a-WO3 surface (4.1 OH nm⁻²) representing the native oxide of tungsten, reaction aniline → C6H7N(H)* (in which the surface's O-H bond parts, with what it took from the surface in brackets), 1.46 nm² cell, gas at 10 Pa by transition-state theory on HSE06-D3(BJ)//r2SCAN+rVV10 (remark: r2SCAN+rVV10 missed its lab check on sticking probabilities; no saddle was found; one patch of a glass that a learned potential made; the product can fall back, so it assumes a further step that takes 1 s) => log10 of the site-normalised net rate (s⁻¹) at 150 °C, parallel reactions not considered 0.6, log10 of the site-normalised net rate (s⁻¹) at 250 °C, parallel reactions not considered -2.1, log10 of the site-normalised net rate (s⁻¹) at 350 °C, parallel reactions not considered -4.0, log10 of the site-normalised net rate (s⁻¹) at 450 °C, parallel reactions not considered -5.3
bare W(110), reaction AlMe2(OiPr) → AlC4H10O* + CH3* (AlMe2(OiPr) = isopropoxodimethylaluminium) at a full inhibitor layer of (dimethylamino)trimethylsilane (bound by SiMe3(NMe2) → SiC5H14N* + ½ H2; 2.0 per nm²), 1.48 nm² cell, gas at 10 Pa by transition-state theory on rev-vdW-DF2//r2SCAN+rVV10 (remark: not checked against measurements; from a constrained structure, not a true saddle; other bonds change too; the top may be a constrained point on the way into the layer; with estimated vibrations) => log10 of the site-normalised net rate (s⁻¹) at 150 °C, parallel reactions not considered -9.8, log10 of the site-normalised net rate (s⁻¹) at 250 °C, parallel reactions not considered -8.2, log10 of the site-normalised net rate (s⁻¹) at 350 °C, parallel reactions not considered -7.1
non-crystalline SiO2 with 4.1 surface OH groups per square nanometer, reaction O-H* + Al(iBu)3 → O-Al(iBu)2* + isobutane (Al(iBu)3 = triisobutylaluminium), 1.45 nm² cell, gas at 10 Pa by transition-state theory on r2SCAN+rVV10 (remark: this method missed its lab check on sticking probabilities; one patch of a glass that a learned potential made; the adsorbed and transition states count from slightly different forms of the surface; the reference surface relaxed to a lower form; the slab has a lower form) => log10 of the site-normalised net rate (s⁻¹) at 150 °C, parallel reactions not considered 4.3, log10 of the site-normalised net rate (s⁻¹) at 250 °C, parallel reactions not considered 4.2, log10 of the site-normalised net rate (s⁻¹) at 350 °C, parallel reactions not considered 4.2, log10 of the site-normalised net rate (s⁻¹) at 450 °C, parallel reactions not considered 3.9
amorphous Si3N4 film surface with NH2 and NH site densities of 4.3 and 4.3 nm⁻², respectively, reaction N-H* + WOCl4 → N-WOCl3* + HCl, 1.16 nm² cell, gas at 10 Pa by transition-state theory on optB88-vdW//r2SCAN+rVV10 (remark: r2SCAN+rVV10 missed its lab check on sticking probabilities; includes a surface proton's move; its edge-sharing tetrahedra may be unusually reactive; one patch of a glass that a learned potential made; the saddle may be that of another motion; the slab has a lower form) => log10 of the site-normalised net rate (s⁻¹) at 150 °C, parallel reactions not considered 0.6, log10 of the site-normalised net rate (s⁻¹) at 250 °C, parallel reactions not considered 3.5, log10 of the site-normalised net rate (s⁻¹) at 350 °C, parallel reactions not considered 4.0, log10 of the site-normalised net rate (s⁻¹) at 450 °C, parallel reactions not considered 4.0